DFT results

r²SCAN gives Be2SiCN4 (I212121) (remark: doubtful: the cell and its end members may not have kept one structure) an energy of mixing from BeCN2 and BeSiN2 in the I-42d structure of 197.9 meV/atom.